crystal, space group, case, theory, remark, result
Hf3ZrCN3, Immm, -, DFT-LDA, doubtful: it includes the strain energy of another functional's geometry, ΔH_f -1.92 eV atom⁻¹
NbTiMo4, Cmmm, -, r2SCAN meta-GGA, -, mass density 9.065 g/cc; mean nearest-neighbour distance 2.714 Å; cell parameter a 4.471 Å; cell length b 9.616 Å; lattice parameter c 4.470 Å; Ti-site bond length averaged over the 8 nearest neighbours 2.782 Å
H2 Hf1 Se1, "R3m, No. 160", -2.25% biaxial strain in the (0001) plane, HSE06 hybrid DFT, -, cell parameter a 3.395 Å; lattice parameter c 13.79 Å; mass density 9.391 g/cc; mean nearest-neighbour distance 2.141 Å; shortest Se–neighbor distance in the first coordination shell 2.582 Å; distance from Se to its farthest first-shell neighbor 3.161 Å
C1 N4 V2 W3, "P3m1, No. 156", -, PET-OMat-S (machine-learned potential), -, atomic volume 9.8 Å³/atom